crystal; symmetry; functional; remark; mean electron effective mass [electron masses]
Sc2CdO4; #160; GGA-PBEsol; -; 0.45
RbNaMg2Bi2; #99; TPSS; doubtful: the gap is so narrow that the bands may be inverted; 0.05
Be2Hg2STe3; #25; EV93; -; 0.11
K2HgSiS3Se; #8; GGA-PBEsol; -; 0.24
Fr2NaInF6; Fm-3m; r²SCAN; -; 0.47
In2AlP2As; P3m1; TM; -; 0.10
CsNaAg2Se2; #164; MS-PBEl; doubtful: the gap is so narrow that the bands may be inverted; 0.05
YAgTe2; #12; vdW-DF-cx; -; 0.37
BaLaNaS3; Cmcm; AM05; -; 0.64
TlCdInCl6; #149; GGA-PBEsol; doubtful; 0.70
Cd3HgZn2Te5Se; #8; r²SCAN; -; 0.08
HfAuIn; F-43m; r²SCAN; -; 0.36
CdGa2SiO6; #146; HLE16; -; 0.31
Sc5AgSe8; #216; GGA-PBEsol; -; 0.58
MgHgS2; C2/m; WC; -; 0.42
KYTe2; #164; SG4; -; 0.52
Mg2Y2Cu2As3P; #8; HSE; doubtful; 0.50
Cd5SSe3Te; #160; r²SCAN; -; 0.09
K5RbOTe2; #107; r²SCAN+D3(BJ)-ATM; -; 0.34
Tl2MnSnSe4; #121; r²SCAN; -; 0.40
Cs2Na2Mg4SbAs3; #107; r²SCAN+rVV10; -; 0.17
GaAsO3; #160; HSE; -; 0.36
BaTiAs2O8; #147; GGA-PBEsol; doubtful; 2.13
Cu3PS4; I-42m; r²SCAN; -; 0.59
CuYTe2; #160; HSE06+D3(BJ); -; 0.75
Mg2Cd2STe3; Pmm2; GGA-PBEsol; -; 0.13
ordered Mg0.8Cd0.2Te; #160; r²SCAN; -; 0.18
Zn3SeTe2; #44; MS-B86bl; -; 0.10
Ca4H6BrCl; #12; BEEF-vdW; doubtful; 0.81
Rb2TlNO4; Imm2; DFT-LDA; -; 0.88
Cd4ZnS3Se2; R3m; GGA-PBEsol; -; 0.09
Li2MgZnH6; #146; HSE; -; 0.40